Crystal, Symmetry, Functional, Mean distance from the In site to its 12 nearest neighbours [Å]
Ag₅CuIn₂, #6, PBEsol, 2.896
Au₃In₂, #12, PBEsol, 3.075